Calculated properties

InGaZnO4 in the amorphous phase, In atom (bonded to 6 O; 3.93 Å from the defect) at an O vacancy holding one H (charge +1; as H on metal; the missing O was bonded to 3 In and 1 Zn; nearest metals Zn at 1.9 Å, In at 2.0 Å, In at 2.4 Å, In at 2.4 Å and Ga at 3.5 Å) by HSE06 on r2SCAN geometries (remark: such values missed their lab check, which had only other elements; a learned potential made the glass) => quadrupole coupling C_Q of ¹¹⁵In -400 MHz